DFT results

Crystal & Case & Theory & Remark & Transition level above valence band of amorphous InGa3Zn2O8 (+3/+2) [eV] \\
\hline
tungsten on the gallium site near the interface of a-HfO$_2$ on a-InGa$_3$Zn$_2$O$_8$ & 4.0 Å from interface 1 on the amorphous InGa$_3$Zn$_2$O$_8$ side & HISS & one site in one model; the glass itself may hold the carrier; includes a wider rearrangement of the stack; the same calculation in HSE06 missed its lab check & 3.31 \\